Calculated properties

* bare AlN(0001)-2×2 surface with Al adatoms, neutral Sc atom on Al's site, 1.00 nm² cell: rev-vdW-DF2//r²SCAN+rVV10 (remark: r2SCAN+rVV10 missed its lab check; includes a rearrangement of the surface) segregation energy E(adatom) − E(L5) 0.58 eV
* bare InN(0001)-2×2 surface with In adatoms, neutral B atom on In's site, 1.30 nm² cell: rev-vdW-DF2//r²SCAN+rVV10 (remark: r2SCAN+rVV10 missed its lab check; includes a rearrangement of the surface) segregation energy E(adatom) − E(L5) 0.72 eV, segregation energy E(adatom-bearing top-layer site) − E(atomic layer 5) -1.49 eV